Computed values

- methylated amorphous SiO2 (a model of SiOCH), with 2.8 Si-CH3 and 1.4 OH per nm², dicarbonyl(cyclopentadienyl)(ethyl)ruthenium adsorbed on a full inhibitor layer of bis(dimethylamino)dimethylsilane (bound by SiMe2(NMe2)2 + H* → SiC4H12N* + C2H7N; 0.7 per nm²), 1.45 nm² cell, gas at 10 Pa: transition-state theory on rev-vdW-DF2//r2SCAN+rVV10 (remark: not checked against measurements; one patch of a glass that a learned potential made; the slab may have a lower form; with estimated vibrations) log10 of the fractional coverage of physisorbed or chemisorbed intact molecules in equilibrium with the gas at 250 °C, not counting reactions -9.2